Simulation summary

HSE06 run on MoO3 (P-421m) finished: density = 4.249 g/cm³, mean distance to the nearest neighbour = 1.730 Å, lattice constant a = 7.532 Å, lattice constant c = 3.967 Å, mean distance from Mo to its 6 nearest neighbours = 1.941 Å; vs measured: MoO3 (orthorhombic, Pnma): density 4.71 g/cm³
r²SCAN run on SnMg2GeO6 (R3) finished: density = 5.336 g/cm³, mean distance to the nearest neighbour = 1.952 Å, lattice constant a = 5.117 Å, lattice constant c = 13.83 Å, mean distance from Ge to its 6 nearest neighbours = 1.925 Å, mean distance from Sn to its 6 nearest neighbours = 2.072 Å
PBEsol run on Ag2InSnSb2 (Cm) finished: density = 8.339 g/cm³, mean distance to the nearest neighbour = 2.940 Å, mean distance from In to its 15 nearest neighbours = 3.401 Å, mean distance from Sn to its 15 nearest neighbours = 3.401 Å
r2SCAN+D3(BJ) run on Li2ReCl6 (R-3) finished: density = 3.578 g/cm³, mean distance to the nearest neighbour = 2.402 Å, lattice constant a = 6.195 Å, lattice constant c = 17.29 Å, mean distance from the Re site to its 6 nearest neighbours = 2.367 Å
HSE06 run on MgYScHfO6 (R3) finished: density = 5.915 g/cm³, mean distance to the nearest neighbour = 2.071 Å, lattice constant a = 5.435 Å, lattice constant c = 14.24 Å, mean distance from Y to its 6 nearest neighbours = 2.282 Å, mean distance from Sc to its 6 nearest neighbours = 2.137 Å
PBEsol run on AlFe2Ge (P4/mmm) finished: density = 7.726 g/cm³, mean distance to the nearest neighbour = 2.452 Å, lattice constant a = 3.993 Å, lattice constant c = 2.849 Å, mean distance from the Al site to its 8 nearest neighbours = 2.452 Å
PBEsol run on ScPSe (I4/mmm) finished: density = 4.894 g/cm³, mean distance to the nearest neighbour = 2.627 Å, lattice constant a = 3.560 Å, lattice constant c = 16.59 Å, mean distance from the P site to its 4 nearest neighbours = 2.517 Å
r²SCAN run on LaBiTiAlO6 (R3) finished: density = 7.355 g/cm³, mean distance to the nearest neighbour = 2.024 Å, lattice constant a = 5.571 Å, lattice constant c = 13.07 Å, mean distance from the Ti site to its 6 nearest neighbours = 2.039 Å
r²SCAN run on ZnPt2Zr (P4/mmm) finished: density = 13.89 g/cm³, mean distance to the nearest neighbour = 2.826 Å, lattice constant a = 4.096 Å, lattice constant c = 3.895 Å, mean distance from the Pt site to its 12 nearest neighbours = 2.850 Å
r²SCAN run on Mo2TiNb2 (I4/mmm) finished: density = 8.455 g/cm³, mean distance to the nearest neighbour = 2.773 Å, lattice constant a = 3.198 Å, lattice constant c = 16.34 Å, mean distance from the Ti site to its 8 nearest neighbours = 2.833 Å
r²SCAN run on KLiHgSe2 (I-4m2) finished: density = 5.168 g/cm³, mean distance to the nearest neighbour = 2.868 Å, lattice constant a = 4.295 Å, lattice constant c = 14.10 Å, mean distance from the Hg site to its 4 nearest neighbours = 2.689 Å
r²SCAN run on La3Y2LuSb3Bi3 (Cm) finished: density = 7.379 g/cm³, mean distance to the nearest neighbour = 3.155 Å, lattice constant a = 7.867 Å, lattice constant b = 13.62 Å, lattice constant c = 7.848 Å, β of the conventional cell = 109.5 °